With DFT-PBEsol, we obtain for a neutral arsenic vacancy in ordered InAs0.25Sb0.75 (I-42m) (supercell size: 32 atoms, reference: pure elements) (remark: doubtful) a ΔEf of 2.15 eV. Calculations on a neutral interstitial hydrogen atom in ordered SrZn2Ge0.5Si1.5 (P-4m2) (30 atoms per supercell) with HSEsol yield an electronic DOS in a window of about ±0.4 eV centered on the Fermi energy of 0.148 states/eV per atom. With BEEF-vdW, we obtain for neutral gallium on the titanium site in Ti2ZnGa (P4/mmm) (32 atoms per supercell) an electronic DOS in a window of about ±0.4 eV centered on the Fermi energy of 0.826 states/eV per atom. With DFT-PBEsol, we obtain for a (001) slab of Ta2V2C3 (C2/m) (d_slab = 14.9 Å) an electronic DOS in a window of about ±0.2 eV centered on the Fermi energy of 0.546 states/eV per atom. Calculations on the (001) surface of NbMo2 (I4/mmm) (4.8 Å film) with r²SCAN+SOC yield an electronic DOS in a window of about ±0.2 eV centered on the Fermi energy of 1.983 states/eV per atom. With r²SCAN+D4, we obtain for selenium substituting for copper in stannite-type Cu2CdSiTe4 (1 in every 8 substituted) (remark: doubtful: it includes the strain energy of another functional's geometry) a ΔE_sub of 1.80 eV. With PBEsol+DMFT, we obtain for Ni4BC (I422) a largest local d moment surviving at long times in the paramagnet of 0.055 μ_B, a max. d-shell μ_inst of 1.043 μ_B and an effective mass enhancement of 1.331. With DFT (r2SCAN), we obtain for arsenic substituting for cobalt in B2 CoFe (Pm-3m) (1 in every 16 substituted) a ΔE_sub of 1.56 eV.